{"formula": "Zr2MnRh", "sg": "Fm-3m", "xc": "r²SCAN", "R at λ = 450 nm [%]": 46, "R at λ = 550 nm [%]": 51, "R at λ = 633 nm [%]": 63, "R at λ = 650 nm [%]": 64}
{"formula": "Mg3In3Sn", "sg": "P6_3/m", "xc": "r²SCAN", "R at λ = 450 nm [%]": 90, "R at λ = 550 nm [%]": 90, "R at λ = 633 nm [%]": 90, "R at λ = 650 nm [%]": 90}
{"formula": "YMo2SiC", "sg": "Cmcm", "xc": "r²SCAN", "R at λ = 450 nm [%]": 47, "R at λ = 550 nm [%]": 51, "R at λ = 633 nm [%]": 54, "R at λ = 650 nm [%]": 54}
{"formula": "La2Ru3Ge", "sg": "R-3m", "xc": "r²SCAN", "R at λ = 450 nm [%]": 51, "R at λ = 550 nm [%]": 54, "R at λ = 633 nm [%]": 59, "R at λ = 650 nm [%]": 60}
{"formula": "Co8PdS8", "sg": "Fm-3m", "xc": "r²SCAN", "R at λ = 450 nm [%]": 64, "R at λ = 550 nm [%]": 61, "R at λ = 633 nm [%]": 55, "R at λ = 650 nm [%]": 55}
{"formula": "ScAuZn", "sg": "P-62m", "xc": "r²SCAN", "R at λ = 450 nm [%]": 51, "R at λ = 550 nm [%]": 61, "R at λ = 633 nm [%]": 65, "R at λ = 650 nm [%]": 63}
{"formula": "Zr3InC", "sg": "Cmcm", "xc": "r²SCAN", "R at λ = 450 nm [%]": 42, "R at λ = 550 nm [%]": 46, "R at λ = 633 nm [%]": 48, "R at λ = 650 nm [%]": 49}
{"formula": "Ag3Br3F", "sg": "Cmcm", "xc": "r2SCAN+rVV10", "R at λ = 450 nm [%]": 9, "R at λ = 550 nm [%]": 7, "R at λ = 633 nm [%]": 20, "R at λ = 650 nm [%]": 24}
{"formula": "DyNiGe3", "sg": "Cmmm", "xc": "r²SCAN", "R at λ = 450 nm [%]": 50, "R at λ = 550 nm [%]": 54, "R at λ = 633 nm [%]": 56, "R at λ = 650 nm [%]": 57}
{"formula": "V2MnIr", "sg": "F-43m", "xc": "r²SCAN", "R at λ = 450 nm [%]": 60, "R at λ = 550 nm [%]": 62, "R at λ = 633 nm [%]": 60, "R at λ = 650 nm [%]": 59}
{"formula": "Sc3Ir3Ge2Si", "sg": "P-62m", "xc": "r²SCAN", "R at λ = 450 nm [%]": 40, "R at λ = 550 nm [%]": 41, "R at λ = 633 nm [%]": 51, "R at λ = 650 nm [%]": 53}
{"formula": "CeNi2Si2", "sg": "I4/mmm", "xc": "r²SCAN", "R at λ = 450 nm [%]": 34, "R at λ = 550 nm [%]": 43, "R at λ = 633 nm [%]": 54, "R at λ = 650 nm [%]": 55}
{"formula": "Mn2FeNi", "sg": "I-4m2", "xc": "r²SCAN", "R at λ = 450 nm [%]": 59, "R at λ = 550 nm [%]": 55, "R at λ = 633 nm [%]": 52, "R at λ = 650 nm [%]": 52}
{"formula": "Ti3Ni7", "sg": "C2/m", "xc": "r²SCAN", "R at λ = 450 nm [%]": 61, "R at λ = 550 nm [%]": 63, "R at λ = 633 nm [%]": 59, "R at λ = 650 nm [%]": 59}
{"formula": "LaMg3Pd2", "sg": "C2/m", "xc": "r²SCAN", "R at λ = 450 nm [%]": 49, "R at λ = 550 nm [%]": 65, "R at λ = 633 nm [%]": 70, "R at λ = 650 nm [%]": 70}
{"formula": "Ca2MgZn2", "sg": "Cmmm", "xc": "r²SCAN", "R at λ = 450 nm [%]": 58, "R at λ = 550 nm [%]": 70, "R at λ = 633 nm [%]": 69, "R at λ = 650 nm [%]": 70}
{"formula": "Ag2Au3Al", "sg": "Cmmm", "xc": "r²SCAN", "R at λ = 450 nm [%]": 70, "R at λ = 550 nm [%]": 70, "R at λ = 633 nm [%]": 80, "R at λ = 650 nm [%]": 82}
{"formula": "Pt2Te3", "sg": "R-3m", "xc": "r2SCAN+rVV10", "R at λ = 450 nm [%]": 56, "R at λ = 550 nm [%]": 67, "R at λ = 633 nm [%]": 66, "R at λ = 650 nm [%]": 65}
{"formula": "MnRhAs2", "sg": "P-3m1", "xc": "r²SCAN", "R at λ = 450 nm [%]": 49, "R at λ = 550 nm [%]": 52, "R at λ = 633 nm [%]": 50, "R at λ = 650 nm [%]": 52}
{"formula": "MgGa2Al6", "sg": "C2/m", "xc": "r²SCAN", "R at λ = 450 nm [%]": 90, "R at λ = 550 nm [%]": 90, "R at λ = 633 nm [%]": 88, "R at λ = 650 nm [%]": 87}
{"formula": "ordered Ag3In0.8Ga0.2", "sg": "P4/mmm", "xc": "r²SCAN", "R at λ = 450 nm [%]": 68, "R at λ = 550 nm [%]": 86, "R at λ = 633 nm [%]": 87, "R at λ = 650 nm [%]": 87}
{"formula": "La3Rh2Ga3", "sg": "C2/m", "xc": "r²SCAN", "R at λ = 450 nm [%]": 49, "R at λ = 550 nm [%]": 54, "R at λ = 633 nm [%]": 57, "R at λ = 650 nm [%]": 58}
{"formula": "PaIrAl", "sg": "P-62m", "xc": "r²SCAN", "R at λ = 450 nm [%]": 45, "R at λ = 550 nm [%]": 48, "R at λ = 633 nm [%]": 52, "R at λ = 650 nm [%]": 52}
{"formula": "ScRuAuZn", "sg": "Pmmm", "xc": "r²SCAN", "R at λ = 450 nm [%]": 51, "R at λ = 550 nm [%]": 55, "R at λ = 633 nm [%]": 60, "R at λ = 650 nm [%]": 61}
{"formula": "LaY2GaC", "sg": "P4/mmm", "xc": "r²SCAN", "R at λ = 450 nm [%]": 51, "R at λ = 550 nm [%]": 48, "R at λ = 633 nm [%]": 49, "R at λ = 650 nm [%]": 50}
{"formula": "La2RhPd3P4", "sg": "P-4m2", "xc": "r²SCAN", "R at λ = 450 nm [%]": 43, "R at λ = 550 nm [%]": 44, "R at λ = 633 nm [%]": 47, "R at λ = 650 nm [%]": 47}
{"formula": "ScMgB4", "sg": "P6/mmm", "xc": "r²SCAN", "R at λ = 450 nm [%]": 30, "R at λ = 550 nm [%]": 36, "R at λ = 633 nm [%]": 36, "R at λ = 650 nm [%]": 36}
{"formula": "Zr2AlC", "sg": "R-3m", "xc": "r²SCAN", "R at λ = 450 nm [%]": 47, "R at λ = 550 nm [%]": 48, "R at λ = 633 nm [%]": 50, "R at λ = 650 nm [%]": 50}
{"formula": "Ba2Au3In4Sn", "sg": "P-4m2", "xc": "r²SCAN", "R at λ = 450 nm [%]": 52, "R at λ = 550 nm [%]": 54, "R at λ = 633 nm [%]": 59, "R at λ = 650 nm [%]": 60}
{"formula": "Cu2FeO4", "sg": "I4_1/amd", "xc": "r2SCAN+U", "R at λ = 450 nm [%]": 25, "R at λ = 550 nm [%]": 24, "R at λ = 633 nm [%]": 21, "R at λ = 650 nm [%]": 21}
{"formula": "Mg4Ir2InSn", "sg": "P-6m2", "xc": "r²SCAN", "R at λ = 450 nm [%]": 40, "R at λ = 550 nm [%]": 51, "R at λ = 633 nm [%]": 57, "R at λ = 650 nm [%]": 56}
{"formula": "Mg4Au3Zn", "sg": "P4/mmm", "xc": "r²SCAN", "R at λ = 450 nm [%]": 87, "R at λ = 550 nm [%]": 88, "R at λ = 633 nm [%]": 89, "R at λ = 650 nm [%]": 89}